First-principles data

According to r²SCAN, a nearest-neighbor B_Si–S_Si pair in diamond cubic Si (charge +1, C3v symmetry, local vibrational mode: the only one, 2-fold degenerate) has a harmonic wavenumber of 690 cm-1, a harmonic wavenumber (64-site cell, one k-point) of 693 cm-1 and a harmonic wavenumber (¹⁰B in place of ¹¹B at the defect's B) of 717 cm-1.
According to r²SCAN, a nearest-neighbor N_i–N_i pair in monoclinic HfO2 (space group P21/c) (charge -1, Ci symmetry, local vibrational mode: the only one, mainly a stretch of N-N) (remark: its lab check passed, but had no case like this) has a harmonic wavenumber of 2032 cm-1 and a harmonic wavenumber (¹⁵N in place of ¹⁴N at both of the defect's N) of 1963 cm-1.